First-principles data

According to r2SCANh, Li6SbAs (I41/amd) has a theoretical minimum direct energy gap of 1.77 eV, a theoretical Eg^SOC of 1.54 eV, a theoretical density of 3.12 g/cc and a ΔE vs. competing phases of 25 meV atom⁻¹.
According to r2SCAN+D4, Ra₂P₂PoS₅ (P-1) has a theoretical minimum direct energy gap of 2.02 eV.
According to HSE, LuNaCs₂Cl₆ (P-3m1) has a theoretical minimum direct energy gap of 6.73 eV.
According to HSE, Pb₂TiO₆C (R-3) has a theoretical minimum direct energy gap of 1.86 eV.